Calculated properties

monazite-type calcium selenate by DFT-r2SCAN => net spin moment 0.00 μB per atom
monoclinic Ge₅Se₆ in No. 12 by DFT-r2SCAN => net spin moment 0.00 μB per atom
rhombohedral SnAs₃ in No. 166 by r2SCAN+rVV10 => net spin moment 0.00 μB per atom
cubic K₂Pb₂O₃ in No. 199 by r2SCAN+rVV10 => net spin moment 0.00 μB per atom
trigonal Cs₃PrSb₂O₆ in No. 164 by DFT-r2SCAN (remark: 4f moments left out) => net spin moment 0.00 μB per atom
tetragonal Sc₄Mg₃Cu in No. 123 by DFT-PBEsol => net spin moment 0.00 μB per atom
orthorhombic Sc₅Ga₆ in No. 65 by DFT-r2SCAN (remark: the magnetic order is undecided) => net spin moment 0.09 μB per atom
hexagonal HfIrGa in No. 189 by DFT-r2SCAN (remark: the magnetic order is undecided) => net spin moment 0.02 μB per atom
rhombohedral Sc₃VO₆ in No. 148 by r2SCAN+U (remark: the magnetic order is undecided) => net spin moment 0.20 μB per atom
Cu2HgSnTe2Se2 in C2 by DFT-r2SCAN => net spin moment 0.00 μB per atom
monoclinic LuScSiO₅ in No. 15 by DFT-r2SCAN => net spin moment 0.00 μB per atom
trigonal SrMn₂F₆ in No. 162 by r2SCAN+U+rVV10 (remark: the magnetic order is undecided) => net spin moment 1.11 μB per atom
NiAs-type nickel bismuthide by DFT-r2SCAN => net spin moment 0.00 μB per atom
BaInSb in Pnma by r2SCAN+rVV10 => net spin moment 0.00 μB per atom
orthorhombic Sc₄CuGa₃ in No. 38 by DFT-r2SCAN => net spin moment 0.16 μB per atom
rhombohedral Nd₂TeSe in No. 160 by r2SCAN+rVV10 (remark: 4f moments left out) => net spin moment 0.00 μB per atom